Relaxed structures from a DFT study of CO on S's site in free-standing monolayer 1T-SnS2

They can include metastable forms and reference structures, such as a clean host or a free molecule. Learned potentials proposed many of the starting structures, and made any amorphous part.

A slab (COS71Sn36, charge -2), relaxed in HSE06:
109
Lattice="21.9573 0 0 -10.9787 19.0156 0 0 0 19" pbc="T T F"
S 1.954 0.979 7.529
S 20.001 0.984 7.536
S -0.006 4.373 7.532
S -0.001 10.583 7.642
S -1.83 13.733 7.64
S 1.829 13.734 7.645
S -3.643 16.893 7.64
S 0 16.902 7.644
S 3.642 16.893 7.647
S 5.532 1.05 7.653
S 16.423 1.049 7.66
S 9.16 1.055 7.659
S 12.796 1.054 7.662
S 3.666 4.23 7.688
S 7.31 4.223 7.689
S 10.977 4.225 7.679
S 14.643 4.222 7.69
S 18.286 4.229 7.689
S -1.848 7.435 7.654
S 1.845 7.435 7.656
S 5.482 7.389 7.69
S 9.143 7.392 7.686
S 12.808 7.391 7.684
S 16.47 7.388 7.686
S -3.666 10.573 7.654
S 3.663 10.575 7.66
S 7.317 10.562 7.678
S 10.975 10.566 7.683
S 14.634 10.561 7.672
S -5.484 13.723 7.652
S 5.481 13.724 7.661
S 9.147 13.739 7.688
S 12.803 13.738 7.683
S -7.294 16.867 7.651
S 7.29 16.868 7.658
S 10.975 16.891 7.685
Sn 0 0.051 9.032
Sn -1.785 3.144 9.037
Sn 1.781 3.141 9.034
Sn 3.646 0.006 9.092
Sn 10.977 0 9.105
Sn 18.31 0.007 9.099
Sn 5.463 3.141 9.148
Sn 9.141 3.163 9.124
Sn 12.812 3.163 9.126
Sn -3.627 6.331 9.147
Sn -0.002 6.324 9.095
Sn 3.622 6.33 9.149
Sn 7.3 6.327 9.138
Sn 10.976 6.335 9.131
Sn 14.653 6.328 9.137
Sn -5.484 9.505 9.118
Sn -1.829 9.505 9.103
Sn 1.825 9.505 9.106
Sn 5.48 9.505 9.125
Sn 9.145 9.507 9.13
Sn 12.808 9.507 9.127
Sn -7.319 12.683 9.116
Sn -3.663 12.675 9.098
Sn -0.002 12.674 9.088
Sn 3.659 12.676 9.105
Sn 7.315 12.684 9.124
Sn 10.976 12.695 9.134
Sn -5.491 15.848 9.1
Sn -1.833 15.846 9.087
Sn 1.83 15.846 9.092
Sn 5.488 15.849 9.11
Sn -9.139 15.879 9.142
Sn 9.136 15.879 9.148
Sn -3.664 19.013 9.104
Sn 3.661 19.013 9.111
Sn 16.49 3.142 9.152
C -0.005 2.106 10.288
S -0.003 8.482 10.545
S -1.833 11.632 10.546
S 1.827 11.632 10.55
S -3.652 14.782 10.544
S -0.003 14.788 10.539
S -5.465 17.941 10.542
S -1.822 17.951 10.548
S 3.741 2.049 10.588
S 7.347 2.11 10.573
S 10.976 2.108 10.568
S 14.606 2.112 10.577
S 18.216 2.053 10.591
S 5.49 5.282 10.587
S 9.151 5.283 10.579
S 12.802 5.284 10.579
S 16.463 5.285 10.587
S -1.821 5.381 10.589
S 1.816 5.383 10.59
S -3.677 8.478 10.571
S 3.672 8.477 10.575
S 7.321 8.453 10.579
S 10.977 8.451 10.579
S 14.632 8.455 10.575
S -5.489 11.622 10.56
S 5.485 11.622 10.568
S 9.147 11.615 10.577
S 12.808 11.615 10.573
S -7.305 14.763 10.567
S 3.647 14.783 10.552
S 7.303 14.763 10.575
S 10.978 14.784 10.584
S -9.06 17.917 10.584
S 5.462 17.943 10.55
S 9.059 17.918 10.588
S 1.817 17.952 10.552
O 0.001 2.108 11.471

A slab (COS71Sn36, charge +2), relaxed in r2SCAN+rVV10:
109
Lattice="21.931 0 0 -10.9655 18.9928 0 0 0 19" pbc="T T F"
S 3.779 4.295 7.612
S 18.155 4.29 7.635
S 1.889 1.108 7.651
S 5.507 1.051 7.732
S 16.387 1.055 7.73
S 7.341 4.236 7.735
S 14.558 4.246 7.727
S -7.28 16.845 7.74
S 9.14 1.055 7.757
S 12.762 1.055 7.755
S 20.028 1.064 7.791
S -0.009 4.102 7.812
S 10.948 4.237 7.755
S -1.821 7.351 7.786
S 1.821 7.361 7.784
S 5.503 7.425 7.764
S 9.14 7.415 7.774
S 12.773 7.413 7.77
S 16.424 7.412 7.761
S -3.645 10.525 7.8
S 0.006 10.524 7.81
S 3.66 10.549 7.818
S 7.316 10.58 7.818
S 10.96 10.575 7.808
S 14.616 10.554 7.795
S -5.466 13.685 7.787
S -1.812 13.688 7.797
S 1.838 13.697 7.816
S 5.496 13.729 7.85
S 9.134 13.737 7.849
S 12.795 13.708 7.808
S 10.913 16.788 7.757
S -3.634 16.86 7.764
S 0.008 16.863 7.78
S 3.66 16.86 7.802
S 7.339 16.893 7.886
Sn -10.775 18.894 8.897
Sn 19.855 3.242 9.03
Sn 2.056 3.287 8.986
Sn 18.132 0.033 9.234
Sn 5.558 3.168 9.182
Sn 9.148 3.171 9.226
Sn 12.747 3.175 9.222
Sn 16.33 3.185 9.176
Sn 7.33 6.348 9.225
Sn 10.956 6.345 9.24
Sn 3.698 6.387 9.213
Sn 14.584 6.354 9.225
Sn 18.227 6.367 9.217
Sn -5.435 15.791 9.233
Sn -1.81 15.806 9.25
Sn -7.199 18.933 9.204
Sn -3.609 18.971 9.223
Sn -0.011 18.982 9.235
Sn 3.585 18.988 9.229
Sn -0.005 6.33 9.259
Sn -1.824 9.488 9.273
Sn 1.828 9.496 9.276
Sn 5.496 9.515 9.274
Sn 9.14 9.507 9.273
Sn 12.786 9.504 9.266
Sn 16.441 9.499 9.262
Sn -7.285 12.636 9.27
Sn -3.636 12.64 9.265
Sn 0.005 12.648 9.28
Sn 3.649 12.657 9.298
Sn 7.305 12.657 9.315
Sn 10.973 12.653 9.297
Sn -9.056 15.77 9.27
Sn 1.815 15.814 9.269
Sn 5.446 15.821 9.32
Sn 9.124 15.78 9.348
S 3.583 2.113 10.594
S 18.214 2.167 10.638
S -1.833 5.158 10.648
S 1.836 5.181 10.637
S -9.028 17.915 10.616
C 21.004 0.252 10.747
S 7.296 2.104 10.686
S 10.947 2.11 10.7
S 14.584 2.123 10.683
S 5.469 5.252 10.659
S 9.125 5.275 10.699
S 12.781 5.278 10.696
S 16.432 5.264 10.663
S -3.649 8.404 10.727
S 0 8.395 10.74
S 3.652 8.418 10.731
S 7.306 8.432 10.726
S 10.962 8.443 10.727
S 14.617 8.435 10.721
S -5.463 11.586 10.739
S -1.82 11.582 10.744
S 12.804 11.614 10.747
S -7.258 14.751 10.732
S -3.636 14.76 10.723
S -0.001 14.763 10.739
S -5.43 17.932 10.697
S -1.818 17.931 10.71
S 1.805 17.941 10.72
S 5.419 17.98 10.737
S 1.823 11.586 10.756
S 5.477 11.605 10.769
S 9.143 11.616 10.765
S 3.635 14.772 10.77
S 7.299 14.799 10.806
S 10.998 14.812 10.757
S 8.86 17.911 11.069
O 21.073 1.257 11.388

A slab (COS71Sn36, charge +2), relaxed in rev-vdW-DF2:
109
Lattice="22.0974 0 0 -11.0487 19.1369 0 0 0 19" pbc="T T F"
S 3.81 4.327 7.53
S 18.287 4.332 7.514
S 1.884 1.101 7.605
S 16.505 1.069 7.614
S 14.661 4.285 7.621
S 5.543 1.062 7.657
S 9.206 1.069 7.67
S 12.855 1.068 7.656
S 20.191 1.066 7.71
S -0.001 4.147 7.695
S 7.394 4.272 7.659
S 11.026 4.275 7.668
S -1.835 7.417 7.677
S 1.843 7.424 7.691
S 5.547 7.483 7.686
S 9.207 7.475 7.696
S 12.864 7.475 7.679
S 16.544 7.477 7.655
S -3.673 10.612 7.699
S 0.011 10.609 7.713
S 3.692 10.632 7.735
S 14.723 10.642 7.703
S 7.372 10.661 7.74
S 11.042 10.659 7.727
S -5.51 13.797 7.698
S -1.824 13.797 7.701
S 1.856 13.804 7.724
S 12.89 13.823 7.732
S 11.003 16.937 7.711
S -7.34 16.98 7.672
S -3.664 16.992 7.677
S 0.009 16.996 7.686
S 3.691 16.987 7.704
S 5.541 13.834 7.763
S 9.207 13.839 7.765
S 7.402 17.02 7.794
Sn 2.069 3.31 8.913
Sn 20.005 3.278 8.918
Sn -10.866 19.041 8.931
Sn 14.66 0 9.143
Sn 18.262 0.048 9.132
Sn 5.6 3.193 9.126
Sn 12.843 3.204 9.144
Sn 16.452 3.217 9.08
Sn 3.725 6.436 9.149
Sn 14.694 6.407 9.142
Sn 18.365 6.423 9.123
Sn 9.217 3.198 9.164
Sn -0.005 6.383 9.169
Sn 7.385 6.399 9.17
Sn 11.039 6.397 9.176
Sn -1.838 9.565 9.188
Sn 1.842 9.572 9.205
Sn 5.537 9.589 9.217
Sn 9.21 9.581 9.216
Sn 12.884 9.58 9.198
Sn 16.566 9.576 9.18
Sn -7.339 12.736 9.203
Sn -3.663 12.741 9.188
Sn 0.005 12.748 9.204
Sn 11.059 12.749 9.238
Sn 3.678 12.757 9.231
Sn -9.123 15.894 9.226
Sn -5.475 15.915 9.17
Sn -1.823 15.93 9.175
Sn 1.83 15.938 9.193
Sn 5.49 15.945 9.245
Sn -7.253 19.081 9.159
Sn -3.636 19.117 9.158
Sn -0.011 19.129 9.16
Sn 7.361 12.753 9.253
Sn 9.198 15.891 9.277
S 3.613 2.14 10.557
S 7.355 2.122 10.645
S 11.036 2.127 10.648
S 14.701 2.145 10.615
S 18.356 2.193 10.559
S -1.849 5.197 10.568
S 1.84 5.22 10.579
S 5.508 5.296 10.62
S 12.884 5.32 10.64
S 16.56 5.305 10.59
S -9.07 18.043 10.614
S 9.198 5.317 10.658
S -3.675 8.468 10.659
S -0.005 8.459 10.677
S 3.674 8.483 10.687
S 7.361 8.499 10.689
S 11.049 8.509 10.684
S 14.734 8.499 10.662
S -5.5 11.673 10.683
S -1.834 11.671 10.684
S 1.835 11.678 10.704
S 5.517 11.698 10.727
S 9.213 11.707 10.724
S 12.906 11.701 10.702
S -7.306 14.858 10.693
S -3.659 14.872 10.67
S 0.001 14.879 10.682
S 3.664 14.892 10.717
S 11.079 14.92 10.722
S -5.461 18.07 10.658
S -1.825 18.069 10.658
S 1.824 18.083 10.66
S 5.467 18.13 10.669
C 21.115 0.214 10.813
S 7.353 14.917 10.757
S 8.886 18.025 11.058
O 21.228 1.199 11.486

A slab (COS71Sn36, charge +1, net moment 1 μB), relaxed in rev-vdW-DF2:
109
Lattice="22.0974 0 0 -11.0487 19.1369 0 0 0 19" pbc="T T F"
S 3.836 4.341 7.346
S 1.802 1.066 7.526
S 5.525 1.059 7.529
S -0.017 4.217 7.526
S 7.415 4.262 7.522
S 1.838 7.445 7.529
S 5.557 7.481 7.522
S 9.211 1.062 7.569
S 12.887 1.059 7.591
S 16.564 1.057 7.602
S 20.236 1.051 7.608
S 14.729 4.248 7.584
S 11.064 4.254 7.571
S 18.383 4.256 7.555
S -1.851 7.432 7.562
S 12.897 7.444 7.576
S 16.57 7.44 7.577
S 9.229 7.454 7.555
S -3.686 10.627 7.58
S -0.008 10.629 7.57
S 3.684 10.635 7.569
S 7.374 10.645 7.571
S 11.054 10.636 7.576
S 14.732 10.632 7.579
S -5.53 13.821 7.58
S -1.847 13.818 7.583
S 1.835 13.819 7.585
S 5.519 13.82 7.59
S 9.202 13.821 7.584
S 12.887 13.819 7.577
S -7.379 17.007 7.561
S -3.689 17.005 7.57
S -0.005 17.007 7.585
S 3.674 17.006 7.596
S 7.355 17.006 7.602
S 11.036 16.981 7.554
Sn 2.048 3.309 8.667
Sn 5.589 3.195 8.974
Sn 9.227 3.192 9.047
Sn 20.152 3.212 9.008
Sn -0.001 6.389 9.023
Sn 3.72 6.433 8.974
Sn 7.39 6.393 9.017
Sn 1.84 9.578 9.043
Sn 5.536 9.584 9.047
Sn 11.017 19.035 9.007
Sn -7.357 19.131 9.022
Sn -3.675 19.131 9.043
Sn 12.882 3.187 9.073
Sn 16.532 3.181 9.08
Sn 11.057 6.383 9.057
Sn 14.726 6.382 9.067
Sn 18.401 6.393 9.062
Sn -5.528 9.572 9.065
Sn -1.842 9.571 9.058
Sn 9.215 9.573 9.057
Sn 12.892 9.57 9.065
Sn -7.365 12.753 9.065
Sn -3.685 12.757 9.068
Sn -0.005 12.757 9.068
Sn 3.675 12.757 9.069
Sn 7.359 12.752 9.072
Sn 11.048 12.752 9.067
Sn -5.523 15.946 9.058
Sn -1.845 15.943 9.068
Sn 1.83 15.941 9.076
Sn 5.505 15.935 9.084
Sn 9.18 15.917 9.079
Sn 12.896 15.928 9.062
Sn -0.005 19.131 9.069
Sn 3.663 19.126 9.084
Sn 7.328 19.115 9.098
S 3.599 2.193 10.391
S 1.858 5.21 10.391
C -0.282 1.961 10.544
S 7.342 2.137 10.516
S -1.814 5.316 10.529
S 5.509 5.307 10.457
S 9.197 5.318 10.526
S 16.581 5.311 10.549
S -3.674 8.498 10.549
S 0.016 8.481 10.527
S 3.68 8.48 10.516
S 7.363 8.496 10.526
S 11.048 8.505 10.545
S 1.838 11.681 10.548
S -7.368 14.895 10.548
S 11.048 14.893 10.549
S -9.194 18.097 10.528
S -5.537 18.099 10.527
S -1.856 18.077 10.548
S 11.034 2.126 10.553
S 14.715 2.123 10.571
S 18.386 2.115 10.571
S 12.889 5.317 10.552
S 14.735 8.505 10.551
S -5.523 11.696 10.554
S -1.841 11.685 10.551
S 5.516 11.682 10.553
S 9.207 11.693 10.552
S 12.891 11.698 10.551
S -3.691 14.889 10.551
S -0.01 14.878 10.558
S 3.669 14.873 10.565
S 7.355 14.871 10.57
S 1.825 18.068 10.565
S 5.504 18.062 10.579
S 9.184 18.055 10.571
O -0.015 2.115 11.654

A slab (COS71Sn36), relaxed in rev-vdW-DF2:
109
Lattice="22.0974 0 0 -11.0487 19.1369 0 0 0 19" pbc="T T F"
S 3.862 4.356 7.415
S 1.829 1.063 7.605
S 5.534 1.053 7.609
S -0.007 4.243 7.604
S 7.427 4.265 7.607
S 1.838 7.456 7.609
S 5.566 7.489 7.607
S 20.18 1.019 7.729
S 9.215 1.063 7.653
S 12.882 1.056 7.687
S 16.547 1.052 7.722
S 14.747 4.245 7.708
S 18.421 4.228 7.735
S 11.074 4.255 7.669
S -1.859 7.433 7.663
S 12.908 7.444 7.686
S 16.581 7.425 7.701
S 9.238 7.46 7.652
S -3.688 10.626 7.674
S -0.013 10.631 7.653
S 3.687 10.638 7.654
S 11.059 10.646 7.687
S 14.734 10.633 7.685
S 7.381 10.653 7.669
S -5.532 13.82 7.674
S -1.852 13.815 7.667
S 1.832 13.816 7.67
S 5.514 13.817 7.687
S 9.208 13.838 7.709
S 12.879 13.836 7.701
S -7.382 17 7.663
S -3.691 16.999 7.653
S -0.009 17.005 7.669
S 3.665 17 7.691
S 7.343 16.993 7.723
S 11.031 17.026 7.733
Sn 2.049 3.31 8.701
Sn 3.674 0.006 9.108
Sn 5.586 3.193 9.052
Sn 9.227 3.192 9.135
Sn 0 6.368 9.107
Sn 3.717 6.43 9.052
Sn 7.392 6.394 9.104
Sn -1.84 9.559 9.149
Sn 1.84 9.572 9.121
Sn 5.536 9.585 9.135
Sn -0.007 12.753 9.148
Sn -1.85 15.944 9.148
Sn -5.531 15.954 9.149
Sn -3.681 19.134 9.121
Sn 12.887 3.183 9.175
Sn 16.549 3.166 9.222
Sn 20.198 3.157 9.228
Sn -3.673 6.369 9.202
Sn 11.063 6.384 9.157
Sn 14.739 6.375 9.187
Sn -5.522 9.565 9.168
Sn 9.219 9.579 9.157
Sn 12.896 9.572 9.171
Sn -7.367 12.762 9.168
Sn -3.688 12.755 9.156
Sn 3.674 12.754 9.155
Sn 7.359 12.759 9.176
Sn 11.049 12.767 9.187
Sn 1.828 15.94 9.161
Sn 5.503 15.935 9.188
Sn 9.175 15.938 9.223
Sn -9.211 15.96 9.201
Sn -0.008 19.131 9.155
Sn 3.661 19.124 9.187
Sn 7.328 19.116 9.223
Sn 10.992 19.103 9.222
C -0.289 1.955 10.531
S 3.611 2.215 10.46
S 1.882 5.209 10.46
S 5.521 5.314 10.535
S 7.346 2.144 10.597
S 11.023 2.125 10.644
S 9.199 5.32 10.615
S 0.029 8.485 10.607
S 3.688 8.48 10.597
S 7.366 8.496 10.616
S 11.049 8.505 10.646
S -5.52 11.697 10.648
S -1.84 11.685 10.635
S 1.837 11.678 10.628
S 5.51 11.673 10.644
S -3.69 14.891 10.635
S -0.015 14.875 10.638
S -5.528 18.109 10.608
S -1.858 18.078 10.628
S 14.684 2.121 10.684
S 18.31 2.079 10.735
S 12.883 5.318 10.657
S 16.572 5.314 10.684
S -1.794 5.38 10.672
S -3.675 8.512 10.652
S 14.735 8.509 10.659
S 9.205 11.688 10.658
S 12.895 11.696 10.659
S 7.338 14.846 10.684
S -7.356 14.888 10.652
S 3.656 14.863 10.656
S 11.046 14.884 10.683
S 5.478 18.047 10.686
S 9.117 18.01 10.733
S -9.131 18.083 10.67
S 1.809 18.061 10.655
O 0.15 2.209 11.585

A slab (COS71Sn36, charge -1, net moment 1 μB), relaxed in rev-vdW-DF2:
109
Lattice="22.0974 0 0 -11.0487 19.1369 0 0 0 19" pbc="T T F"
S 1.909 0.997 7.493
S -0.024 4.344 7.494
S 3.748 4.29 7.514
S 20.186 1.023 7.587
S 5.552 1.053 7.583
S 9.22 1.06 7.611
S 12.886 1.059 7.626
S 16.555 1.055 7.638
S 7.381 4.256 7.598
S 11.058 4.252 7.622
S 14.739 4.25 7.641
S 18.403 4.256 7.637
S 9.215 7.447 7.616
S 12.897 7.441 7.629
S 16.575 7.437 7.634
S -1.855 7.461 7.605
S 1.846 7.471 7.584
S 5.534 7.453 7.599
S -3.686 10.639 7.617
S -0.002 10.645 7.603
S 3.686 10.644 7.612
S 7.37 10.64 7.623
S 11.051 10.638 7.629
S 14.734 10.633 7.626
S -5.519 13.814 7.617
S -1.842 13.821 7.613
S 1.842 13.822 7.616
S 5.519 13.819 7.627
S 9.209 13.829 7.642
S 12.887 13.825 7.634
S -7.356 16.988 7.605
S -3.672 17.002 7.603
S 0.001 17.01 7.616
S 3.674 17.005 7.624
S 7.35 16.998 7.638
S 11.046 16.999 7.637
Sn 1.887 3.216 8.844
Sn 3.683 0 9.064
Sn 11.05 -0.001 9.103
Sn 18.416 0 9.129
Sn -1.845 3.195 9.063
Sn 5.529 3.177 9.068
Sn 9.209 3.188 9.097
Sn 12.892 3.185 9.115
Sn 16.576 3.171 9.142
Sn -3.667 6.379 9.128
Sn 0 6.378 9.064
Sn 3.674 6.389 9.068
Sn 7.364 6.378 9.086
Sn 11.052 6.379 9.106
Sn 14.741 6.374 9.12
Sn -5.52 9.568 9.109
Sn -1.838 9.568 9.096
Sn 1.841 9.572 9.086
Sn 5.524 9.571 9.099
Sn 9.209 9.571 9.107
Sn 12.893 9.57 9.112
Sn -7.364 12.762 9.109
Sn -3.683 12.758 9.101
Sn 0 12.757 9.094
Sn 3.683 12.759 9.104
Sn 7.363 12.761 9.116
Sn 11.049 12.768 9.121
Sn -1.842 15.948 9.094
Sn 1.842 15.947 9.102
Sn 5.522 15.949 9.117
Sn -9.199 15.961 9.128
Sn -5.523 15.95 9.096
Sn 9.193 15.959 9.143
Sn -11.045 19.131 9.062
Sn -3.68 19.134 9.085
Sn 3.683 19.134 9.117
C -0.127 2.052 10.34
S 3.676 2.128 10.514
S 1.84 5.308 10.514
S 5.516 5.311 10.547
S 7.358 2.137 10.57
S 11.038 2.125 10.592
S 14.706 2.131 10.609
S 18.352 2.091 10.627
S 9.201 5.32 10.58
S 12.885 5.319 10.597
S 16.573 5.321 10.609
S -1.815 5.392 10.599
S -3.69 8.516 10.593
S 0.014 8.507 10.565
S 3.688 8.493 10.571
S 7.367 8.498 10.58
S 11.047 8.504 10.592
S 14.731 8.507 10.596
S -5.52 11.697 10.592
S -1.84 11.698 10.582
S 1.843 11.694 10.58
S 5.518 11.686 10.593
S 9.208 11.688 10.598
S 12.892 11.693 10.597
S -7.36 14.873 10.593
S -3.679 14.884 10.582
S -0.004 14.882 10.582
S 3.674 14.875 10.593
S 7.358 14.86 10.61
S 11.053 14.882 10.609
S 9.147 18.038 10.627
S -9.128 18.058 10.598
S -5.516 18.085 10.564
S -1.841 18.075 10.58
S 1.829 18.071 10.593
S 5.506 18.063 10.604
O 0.01 2.136 11.507

A slab (COS71Sn36, charge -2), relaxed in rev-vdW-DF2:
109
Lattice="22.0974 0 0 -11.0487 19.1369 0 0 0 19" pbc="T T F"
S 1.956 0.998 7.511
S 20.141 0.996 7.509
S 0.002 4.387 7.51
S 5.557 1.055 7.621
S 9.219 1.059 7.627
S 12.878 1.059 7.627
S 16.54 1.055 7.621
S 3.7 4.262 7.634
S 7.361 4.253 7.644
S 11.049 4.25 7.638
S 14.736 4.253 7.643
S 18.398 4.263 7.633
S 5.522 7.438 7.645
S 9.203 7.44 7.641
S 12.894 7.44 7.641
S 16.575 7.438 7.644
S -1.851 7.476 7.621
S 1.851 7.475 7.622
S -3.685 10.644 7.627
S 0 10.65 7.615
S 3.685 10.644 7.628
S 7.364 10.632 7.638
S 11.048 10.635 7.64
S 14.733 10.632 7.637
S -5.514 13.813 7.626
S -1.841 13.821 7.619
S 1.842 13.821 7.62
S 5.515 13.813 7.627
S 9.209 13.825 7.642
S 12.888 13.825 7.642
S -7.342 16.986 7.62
S -3.667 17.002 7.615
S 0 17.011 7.62
S 3.667 17.001 7.615
S 7.342 16.986 7.62
S 11.049 16.991 7.632
Sn -0.001 0.028 9.02
Sn -1.817 3.176 9.021
Sn 1.817 3.177 9.021
Sn 3.673 0.006 9.097
Sn 7.362 -0.001 9.11
Sn 11.049 0.001 9.11
Sn 14.736 -0.001 9.109
Sn 18.424 0.006 9.096
Sn 5.505 3.167 9.138
Sn 9.202 3.184 9.12
Sn 12.895 3.184 9.119
Sn 16.593 3.167 9.137
Sn -3.653 6.373 9.138
Sn 0 6.369 9.098
Sn 3.653 6.373 9.139
Sn 7.351 6.37 9.128
Sn 11.049 6.377 9.123
Sn 14.746 6.37 9.126
Sn -5.517 9.567 9.119
Sn -1.838 9.566 9.11
Sn 1.838 9.566 9.11
Sn 5.517 9.567 9.121
Sn 9.206 9.569 9.122
Sn 12.892 9.569 9.122
Sn -7.364 12.765 9.118
Sn -3.684 12.758 9.109
Sn 0 12.755 9.1
Sn 3.684 12.758 9.11
Sn 7.364 12.765 9.12
Sn 11.049 12.774 9.124
Sn -1.844 15.949 9.1
Sn 1.844 15.949 9.1
Sn -9.197 15.975 9.135
Sn -5.525 15.952 9.109
Sn 5.525 15.952 9.109
Sn 9.197 15.975 9.135
C 0.003 2.126 10.302
S 3.751 2.071 10.614
S 7.384 2.135 10.605
S 11.049 2.122 10.602
S 14.713 2.135 10.604
S 18.345 2.071 10.614
S 5.528 5.317 10.612
S 9.21 5.32 10.605
S 12.888 5.32 10.605
S 16.57 5.318 10.611
S -1.828 5.404 10.616
S 1.828 5.402 10.616
S -3.7 8.518 10.605
S 0 8.523 10.587
S 3.7 8.517 10.606
S 7.371 8.505 10.606
S 11.049 8.505 10.605
S 14.727 8.505 10.604
S -5.521 11.697 10.602
S -1.844 11.705 10.591
S 1.844 11.705 10.592
S 5.521 11.697 10.603
S 9.21 11.691 10.604
S 12.887 11.691 10.603
S -7.364 14.863 10.604
S -3.676 14.878 10.591
S 0 14.884 10.584
S 3.676 14.878 10.592
S 7.365 14.864 10.604
S 11.049 14.881 10.609
S -9.127 18.041 10.613
S 9.127 18.041 10.613
S -5.51 18.065 10.586
S -1.832 18.071 10.591
S 1.832 18.071 10.591
S 5.51 18.065 10.586
O 0.001 2.128 11.491
